Computed values

With LAK on r2SCAN geometries, we obtain for an O atom (bonded to 1 In, 1 Ga and 1 Zn at 1.84 to 2.04 Å) in a-InGaZnO4 at a low density of 5.53 g/cm³ (defect-free, quenched sample 7) (remark: such values missed their lab check; a learned potential made the glass) a quadrupole coupling C_Q of ¹⁷O of 5.20 MHz.